DFT results

TiMoGe4 in C2/m (on the lattice of VMoGe4) was studied in hybrid DFT (HSE06), where its density of states within about 0.2 eV of the Fermi level equals 0.270 states/eV per atom.